Within HSE, a substitutional Pt impurity at the Co site (Pt_Co) (site 1 of 2) in orthorhombic Co2Si (1/16 substitution) is found to have an electronic density of states near the Fermi level (within about 0.4 eV) of 0.254 states/eV per atom, a spin polarization around the Fermi energy of -6.47 %, a total spin magnetic moment of the cell of 15.64 Bohr magnetons and a maximum spin magnetic moment on a single atom of 1.635 Bohr magnetons.

Within r²SCAN+rVV10, NiCuZr4 in I422 is found to have an electronic density of states near the Fermi level (within about 0.4 eV) of 1.085 states/eV per atom.

CuRh2Si in Fm-3m was studied in GGA-PBEsol, where its electronic density of states near the Fermi level (within about 0.4 eV) equals 0.462 states/eV per atom.

A substitutional Pt impurity at the Cu site (Pt_Cu) in CuRu3Ta2Ti2 in R3m (1/4 substitution) was studied in rev-vdW-DF2, where its electronic density of states near the Fermi level (within about 0.4 eV) equals 0.823 states/eV per atom.

Li9Si2Ge in Immm was studied in LDA, where its electronic density of states near the Fermi level (within about 0.4 eV) equals 0.317 states/eV per atom and its ΔH_mix relative to Li3Ge (Fm-3m) and Li3Si (Fm-3m) equals 0.039 meV per atom.

Within r²SCAN, a neutral vacancy on the Sn sublattice (V_Sn) (5-fold site) in Sn3Pd4Sr2As in P-4m2 (supercell size: 30 atoms) is found to have an electronic density of states near the Fermi level (within about 0.4 eV) of 0.432 states/eV per atom.

Within r²SCAN+rVV10, a substitutional Ni impurity at the Cu site (Ni_Cu) in CuIr3Hf4 in Pmm2 (1/4 substitution) is found to have an electronic density of states near the Fermi level (within about 0.4 eV) of 0.565 states/eV per atom.

Within MS1, a neutral vacancy on the Pt sublattice (V_Pt) in Ga2PtZr2 in P4/mbm (supercell size: 30 atoms) is found to have an electronic density of states near the Fermi level (within about 0.4 eV) of 0.478 states/eV per atom.

Within HSE, a substitutional Lu impurity at the Ti site (Lu_Ti) in rock-salt TiC in Fm-3m (1/16 substitution) is found to have an electronic density of states near the Fermi level (within about 0.4 eV) of 0.114 states/eV per atom.

Within MGGAC, Nb2Ta2Hf in R-3m is found to have an electronic density of states near the Fermi level (within about 0.4 eV) of 1.293 states/eV per atom.

Within BLYP, a substitutional Sn impurity at the Sb site (Sn_Sb) (next to 3 Pt) in CuPtBa2Sb2 in P-6m2 (1/8 substitution) is found to have an electronic density of states near the Fermi level (within about 0.4 eV) of 0.424 states/eV per atom.

Within GGA-PBEsol, Pt6FeV2 in P-62m (remark: not the ground state) is found to have an electronic density of states near the Fermi level (within about 0.4 eV) of 0.889 states/eV per atom, a spin polarization around the Fermi energy of -4.15 % and a maximum spin magnetic moment on a single atom of 2.788 Bohr magnetons.

A neutral vacancy on the Ti sublattice (V_Ti) in PdRh2Ti in P4/mmm (supercell size: 32 atoms) was studied in r²SCAN, where its electronic density of states near the Fermi level (within about 0.4 eV) equals 0.894 states/eV per atom.

Within GGA-PBEsol, Al on a lattice site (Al_Ag) in hcp Ag in P63/mmc (1/36 substitution) (remark: doubtful) is found to have an electronic density of states near the Fermi level (within about 0.4 eV) of 0.256 states/eV per atom.

Mo4Nb3 in R-3 was studied in r²SCAN, where its electronic density of states near the Fermi level (within about 0.4 eV) equals 0.595 states/eV per atom.

Within LDA, Cu substituting for Ni in HfTiNi4 in F-43m (1 in 16) is found to have an electronic density of states near the Fermi level (within about 0.4 eV) of 1.128 states/eV per atom.

A substitutional Sn impurity at the In site (Sn_In) (site 3 of 4) in In9Y2La in P4/mmm (1/18 substitution) was studied in GGA-PBEsol, where its electronic density of states near the Fermi level (within about 0.4 eV) equals 0.447 states/eV per atom.

A substitutional Nb impurity at the W site (Nb_W) in WFr2F6 in Fm-3m (1/4 substitution) was studied in r²SCAN, where its electronic density of states near the Fermi level (within about 0.4 eV) equals 0.929 states/eV per atom.

A substitutional Cu impurity at the Pd site (Cu_Pd) in Ga4NiPd2Ca in R-3m (1/8 substitution) was studied in vdW-DF2, where its electronic density of states near the Fermi level (within about 0.4 eV) equals 0.382 states/eV per atom.

BiSr2F2 in I4/mmm was studied in r²SCAN+D4+SOC, where its electronic density of states near the Fermi level (within about 0.4 eV) equals 0.157 states/eV per atom.

Within HSEsol, PdSe2 in Pa-3 is found to have an electronic density of states near the Fermi level (within about 0.4 eV) of 0.436 states/eV per atom.

A substitutional Ge impurity at the Ga site (Ge_Ga) (site 3 of 4) in Ga8Ni4Ca in C2/m (1/16 substitution) was studied in LDA, where its electronic density of states near the Fermi level (within about 0.4 eV) equals 0.379 states/eV per atom.

Within GGA-PBEsol, a neutral vacancy on the Si sublattice (V_Si) in GaPt2Si in P21/m (supercell size: 32 atoms) is found to have an electronic density of states near the Fermi level (within about 0.4 eV) of 0.315 states/eV per atom.

In2Au in Fm-3m was studied in r²SCAN+SOC, where its electronic density of states near the Fermi level (within about 0.4 eV) equals 0.330 states/eV per atom.